Calculated properties

## CoSi₂ (Fm-3m, No. 225), one extra Si atom, having replaced one Co by kick-out, that Co pushed off its site
r2SCAN + defect scattering theory results
remark: not checked against measurements; less reliable, as a host atom has left its site
residual resistivity per atomic percent in the dilute limit: 15.1 μΩ cm per at.%

## ZrSi₂ (Cmcm, No. 63), V(Zr)–Hᵢ pair
PBEsol + defect scattering theory results
remark: not checked against measurements
Δρ0,avg/c in the dilute limit: 35.6 μΩ cm per at.%

## Al (Fm-3m, No. 225), V(Al)–Hᵢ pair
PBEsol + defect scattering theory results
residual resistivity per atomic percent in the dilute limit: 1.96 μΩ cm per at.%

## HfAl (Cmcm, No. 63), V(Hf)–Nᵢ pair
RPBE + defect scattering theory results
remark: not checked against measurements; only metastable, as the same atoms are lower as a pair
Δρ0,avg/c in the dilute limit: 50.3 μΩ cm per at.%

## CaSi (Cmcm), interstitial O next to a vacancy of Ca
r2SCAN + defect scattering theory results
remark: not checked against measurements; only metastable, as the same atoms are lower as a pair
Δρ0,avg/c in the dilute limit: 58.6 μΩ cm per at.%
residual resistivity increase per at.% of defects along [100], dilute limit: 59.7 μΩ cm per at.%
b-axis residual resistivity per atomic percent in the dilute limit: 82.3 μΩ cm per at.%
specific residual resistivity along the c axis (dilute limit): 34.0 μΩ cm per at.%

## Al8Mo3 (C2/m), interstitial C next to a vacancy of Al, vacancy on the 4i Al site whose nearest neighbor is Al at 2.65 Å, cell with β = 101°
r2SCAN + defect scattering theory results
remark: not checked against measurements; only the initial slope, as a whole at.% may add far less; may not be converged with the cell's size
Δρ0,avg/c in the dilute limit: 1520 μΩ cm per at.%
residual resistivity increase per at.% of defects along [100], dilute limit: 1210 μΩ cm per at.%
b-axis residual resistivity per atomic percent in the dilute limit: 2470 μΩ cm per at.%
specific residual resistivity along the c axis (dilute limit): 1030 μΩ cm per at.%

## Al5W (P6322), rearranged defect that began as C on W's site
RPBE + defect scattering theory results
remark: not checked against measurements; only the initial slope, as a whole at.% may add far less; a host atom left its site as it relaxed
Δρ0,avg/c in the dilute limit: 92.8 μΩ cm per at.%

## Al3Y (P63/mmc), interstitial O next to a vacancy of Al, in a hole beside the vacant site
RPBE + defect scattering theory results
remark: not checked against measurements
Δρ0,avg/c in the dilute limit: 64.4 μΩ cm per at.%

## Ta₂Si (I4/mcm, No. 140), V(Ta)–Nᵢ pair
PBEsol + defect scattering theory results
remark: not checked against measurements; spin-orbit coupling would change it
Δρ0,avg/c in the dilute limit: 73.8 μΩ cm per at.%

## Al₃Zr (Pm-3m, No. 221), V(Zr)–Cᵢ pair
RPBE + defect scattering theory results
remark: not checked against measurements
residual resistivity per atomic percent in the dilute limit: 18.3 μΩ cm per at.%

## Ni₂Si (Pnma, No. 62), P on Si's site near Si on Ni's site, replacing one 4c Ni atom whose nearest neighbor is Si at 2.29 Å
r2SCAN + defect scattering theory results
remark: not checked against measurements; another form has nearly the same energy
Δρ0,avg/c in the dilute limit: 25.5 μΩ cm per at.%
residual resistivity increase per at.% of defects along [100], dilute limit: 21.8 μΩ cm per at.%
b-axis residual resistivity per atomic percent in the dilute limit: 25.3 μΩ cm per at.%
specific residual resistivity along the c axis (dilute limit): 29.3 μΩ cm per at.%

## WSi₂ (I4/mmm, No. 139), V(W)–Bᵢ pair, in a hole beside the vacant site
PBEsol + defect scattering theory results
remark: not checked against measurements; only the initial slope, as a whole at.% may add far less
Δρ0,avg/c in the dilute limit: 318 μΩ cm per at.%

## OsSi (Pm-3m, No. 221), V(Si)–Oᵢ pair
r2SCAN + defect scattering theory results
remark: not checked against measurements; spin-orbit coupling would change it
residual resistivity per atomic percent in the dilute limit: 47.2 μΩ cm per at.%

## LiAl (Fd-3m), rearranged defect that began as Cl on Al's site
RPBE + defect scattering theory results
remark: not checked against measurements; a host atom left its site as it relaxed
residual resistivity per atomic percent in the dilute limit: 98.6 μΩ cm per at.%

## Al₃Ni (Pnma, No. 62), one extra Al atom, having replaced one Ni by kick-out, that Ni pushed off its site
RPBE + defect scattering theory results
remark: not checked against measurements; less reliable, as a host atom has left its site
Δρ0,avg/c in the dilute limit: 18.4 μΩ cm per at.%

## Al₃Ti (I4/mmm, No. 139), V(Al)–Oᵢ pair, vacancy on the 4d Al site, in a hole beside the vacant site, D022 structure
LAK + defect scattering theory results
remark: not checked against measurements
Δρ0,avg/c in the dilute limit: 26.5 μΩ cm per at.%

## Al₂Lu (Fd-3m, No. 227), V(Al)–Nᵢ pair
RPBE + defect scattering theory results
remark: not checked against measurements
residual resistivity per atomic percent in the dilute limit: 43.8 μΩ cm per at.%

## Al₂Sc (Fd-3m, No. 227), V(Sc)–Nᵢ pair
PBEsol + defect scattering theory results
remark: not checked against measurements; only metastable, as the same atoms are lower as a pair
residual resistivity per atomic percent in the dilute limit: 46.1 μΩ cm per at.%

## AuAl (P21/m), interstitial O next to a vacancy of Al, vacancy on the 2e Al site whose nearest neighbor is Au at 2.61 Å, cell with β = 92°
RPBE + defect scattering theory results
remark: not checked against measurements; only metastable, as the same atoms are lower as a pair
Δρ0,avg/c in the dilute limit: 27.6 μΩ cm per at.%

## Al₆Re (Cmcm, No. 63), V(Al)–Oᵢ pair, V_Al on the 8e site
r2SCAN + defect scattering theory results
remark: not checked against measurements; only the initial slope, as a whole at.% may add far less; probably only metastable against splitting into two defects
Δρ0,avg/c in the dilute limit: 61.6 μΩ cm per at.%
residual resistivity increase per at.% of defects along [100], dilute limit: 93.2 μΩ cm per at.%
b-axis residual resistivity per atomic percent in the dilute limit: 49.8 μΩ cm per at.%
specific residual resistivity along the c axis (dilute limit): 41.6 μΩ cm per at.%

## Al₅Mo (R-3c, No. 167), V(Mo)–Oᵢ pair
PBEsol + defect scattering theory results
remark: not checked against measurements
Δρ0,avg/c in the dilute limit: 105 μΩ cm per at.%

## TiSi (Pnma), rearranged defect that replaces one Ti with B
r2SCAN + defect scattering theory results
remark: not checked against measurements; only the initial slope, as a whole at.% may add far less; less reliable, as a host atom has left its site
Δρ0,avg/c in the dilute limit: 68.8 μΩ cm per at.%
residual resistivity increase per at.% of defects along [100], dilute limit: 71.3 μΩ cm per at.%
b-axis residual resistivity per atomic percent in the dilute limit: 66.0 μΩ cm per at.%
specific residual resistivity along the c axis (dilute limit): 69.0 μΩ cm per at.%

## TiSi₂ (Cmcm, No. 63), V(Ti)–Nᵢ pair
LAK + defect scattering theory results
remark: not checked against measurements
Δρ0,avg/c in the dilute limit: 86.0 μΩ cm per at.%

## VSi₂ (P6₂22, No. 180), Vac(V)–Cᵢ pair, in a hole beside the vacant site
PBEsol + defect scattering theory results
remark: not checked against measurements; only the initial slope, as a whole at.% may add far less
Δρ0,avg/c in the dilute limit: 81.4 μΩ cm per at.%

## Al₃Lu (Pm-3m, No. 221), V(Lu)–Oᵢ pair
RPBE + defect scattering theory results
remark: not checked against measurements
residual resistivity per atomic percent in the dilute limit: 22.6 μΩ cm per at.%

## IrAl (Pm-3m, No. 221), O at a vacancy of Ir near Ir on Al's site
r2SCAN + defect scattering theory results
remark: not checked against measurements; spin-orbit coupling would change it
residual resistivity per atomic percent in the dilute limit: 111 μΩ cm per at.%

## Pt₂Al₃ (P-3m1, No. 164), C at a vacancy of Pt near Pt on Al's site, substituting one 2d Al atom
PBEsol + defect scattering theory results
remark: not checked against measurements; less reliable, as a host atom has left its site
Δρ0,avg/c in the dilute limit: 57.2 μΩ cm per at.%